Crystal & Symmetry & Method & Remark & HfPtNiZn–ZrPtNiZn mixing energy (F-43m endmembers as reference) [meV/atom] \\
\hline
HfNi$_3$Pt$_3$Zn$_3$Zr$_2$ & Imm2 & HSE06 & doubtful: the cell and its end members may not have kept one structure & 0.073 \\